Calculations on a Ga atom (neighbours O at 1.82, 1.86 and 1.88 Å; nearest metal In at 2.97 Å; 3.99 Å from the defect) with the most spin in its sphere at an O vacancy (charge +1; the missing O was bonded to 1 Ga and 2 Zn; nearest metals Ga at 1.8 Å, Zn at 1.9 Å, Zn at 2.2 Å, Zn at 3.2 Å and Zn at 3.5 Å) in InGaZnO4 (amorphous, low density, 5.53 g/cm³) with LAK on r2SCAN geometries (remark: not checked against measurements; a learned potential made the glass; the isotropic part lacks core polarization; this form is never the stable one in HSE06) yield an isotropic ⁶⁹Ga hyperfine coupling of 1692 MHz, a principal ⁶⁹Ga hyperfine value (smallest in size) of 1626 MHz, a principal ⁶⁹Ga hyperfine value (middle in size) of 1630 MHz and a principal ⁶⁹Ga hyperfine value (largest in size) of 1820 MHz. Calculations on a Ga atom (neighbours O at 1.80, 1.81, 1.85 and 1.85 Å; nearest metal Ga at 3.02 Å; 4.53 Å from the defect) at an O vacancy (charge +1; the missing O was bonded to 3 Ga; nearest metals Ga at 1.7 Å, Ga at 1.9 Å, Ga at 2.4 Å, Ga at 3.3 Å and Ga at 3.6 Å) in Ga2O3 in the amorphous phase with LAK on r2SCAN geometries (remark: not checked against measurements; a learned potential made the glass; the isotropic part lacks core polarization; this form is never the stable one in HSE06) yield an isotropic ⁶⁹Ga hyperfine coupling of 69.9 MHz, a principal ⁶⁹Ga hyperfine value (smallest in size) of 66.4 MHz, a principal ⁶⁹Ga hyperfine value (middle in size) of 66.6 MHz and a principal ⁶⁹Ga hyperfine value (largest in size) of 76.7 MHz. Calculations on a Ga atom (neighbours O at 1.85, 1.87 and 1.87 Å; H at 1.61 Å; nearest metal Ga at 2.79 Å; 1.61 Å from the defect) at an O vacancy holding one H (charge 0; as H on metal; the missing O was bonded to 2 Ga and 1 Zn; nearest metals Ga at 1.6 Å, Ga at 1.8 Å, Zn at 2.2 Å, Ga at 2.9 Å and Ga at 3.1 Å) in amorphous Ga-Zn-O with Ga:Zn = 5:1 with LAK on r2SCAN geometries (remark: not checked against measurements; a learned potential made the glass; it may ionize in a larger cell; the isotropic part lacks core polarization; this form is never the stable one in HSE06) yield an isotropic ⁶⁹Ga hyperfine coupling of -225 MHz, a principal ⁶⁹Ga hyperfine value (smallest in size) of -197 MHz, a principal ⁶⁹Ga hyperfine value (middle in size) of -237 MHz and a principal ⁶⁹Ga hyperfine value (largest in size) of -242 MHz. With r²SCAN, we obtain for a Ga atom (neighbours O at 1.82, 1.85, 1.86 and 1.93 Å; nearest metal Ga at 2.83 Å; 4.56 Å from the defect) at an O vacancy (charge +1; the missing O was bonded to 2 Ga and 1 Zn; nearest metals Ga at 1.8 Å, Zn at 2.1 Å, Ga at 2.6 Å, Zn at 3.2 Å and Ga at 3.5 Å) in amorphous Ga-Zn-O with Ga:Zn = 1:1 (remark: not checked against measurements; a learned potential made the glass; this method's Ga and In couplings were 30 to 70% too small in two measured radicals; the isotropic part lacks core polarization; this form is never the stable one in HSE06) an isotropic ⁶⁹Ga hyperfine coupling of 91.8 MHz, a principal ⁶⁹Ga hyperfine value (smallest in size) of 88.1 MHz, a principal ⁶⁹Ga hyperfine value (middle in size) of 88.5 MHz and a principal ⁶⁹Ga hyperfine value (largest in size) of 98.9 MHz. Calculations on a Ga atom (neighbours O at 1.89, 1.92, 2.02 and 2.04 Å; nearest metal Ga at 3.08 Å; 1.86 Å from the defect) with the most spin in its sphere at an O vacancy (charge +1; the missing O was bonded to 1 In and 2 Ga; nearest metals Ga at 1.9 Å, In at 2.2 Å, Ga at 2.4 Å, Ga at 3.4 Å and Ga at 3.7 Å) in amorphous In-Ga-O with In:Ga = 1:5 with HSE06 on r2SCAN geometries (remark: not checked against measurements; a learned potential made the glass; this method's Ga and In couplings were 30 to 70% too small in two measured radicals; the isotropic part lacks core polarization; this form is never the stable one in HSE06) yield an isotropic ⁶⁹Ga hyperfine coupling of 2026 MHz, a principal ⁶⁹Ga hyperfine value (smallest in size) of 1968 MHz, a principal ⁶⁹Ga hyperfine value (middle in size) of 1971 MHz and a principal ⁶⁹Ga hyperfine value (largest in size) of 2140 MHz.